Simulation summary

crystal & space group & functional & result \\
\hline
Mg3Ru5P4 & Pm & r2SCAN & abs. cross section per particle volume (small sphere in water, 400–700 nm) 12 μm²/μm³; abs. cross section per particle volume (small sphere in water, 700–1350 nm) 4.9 μm²/μm³ \\
RbKAgAs & No. 40 & r²SCAN+rVV10 & As 4s PDOS per atom integrated over occupied states 1.8; occupied As 4s band center relative to the valence band maximum -9.47 eV; As 4p PDOS per atom integrated over occupied states 4.6; occupied As 4p band center relative to the valence band maximum -0.97 eV \\
SrSmInBr$_{6}$ & No. 163 & r²SCAN+rVV10 & formation energy per atom -1.9 eV/atom \\
Ni$_{2}$CuGa & No. 123 & r2SCAN & EFG V$_{zz}$ (Ni) -4.34 ×10²¹ V/m²; asymmetry parameter η of the Ni EFG tensor 0.16; magnitude of e²qQ/h at the Ni site 17.0 MHz; highest nuclear quadrupole resonance frequency of nickel 8.54 MHz; EFG V$_{zz}$ (Cu) -3.41 ×10²¹ V/m²; asymmetry parameter η of the Cu EFG tensor 0.00 \\
ScFe$_{4}$Ga & No. 216 & r2SCAN & theoretical bandgap 0.0 eV \\
C$_{8}$H$_{10}$Cu$_{2}$I$_{3}$NO$_{2}$ & No. 2 & r²SCAN+rVV10 & theoretical min. direct gap (incl. SOC) 0.35 eV \\
Mo$_{2}$Co$_{3}$Ga & No. 194 & r2SCAN & mean net atomic charge of Mo from Bader analysis 0.43 e; mean net atomic charge of Co from Bader analysis -0.25 e; mean net atomic charge of Ga from Bader analysis -0.13 e \\
Cs$_{3}$Sc$_{2}$PuTe$_{6}$ & No. 12 & r²SCAN+rVV10 & theoretical minimum direct band gap 0.92 eV; theoretical energy gap including spin-orbit interaction 0.72 eV \\